Computed values

Formula & Space group & Method & Volume [Å³ per atom] \\
\hline
ordered Mg₀.₂₅Cd₀.₇₅CO₃ & R3̄ & r²SCAN & 10.9 \\